amorphous HfO2 with 6.7 OH/nm², reaction OctPO3H2* → OctPO3H2 at a full inhibitor layer of octylphosphonic acid (bound by OctPO3H2 + OH* → PC8H17O3* + H* + H2O; 5.0 per nm²), surface cell area 1.19 nm² | HSE06-D3(BJ)//r²SCAN+rVV10 (remark: r2SCAN+rVV10 missed its lab check on layers' densities and losses; from a constrained structure, not a true saddle; one patch of a glass that a learned potential made) | activation barrier 0.49 eV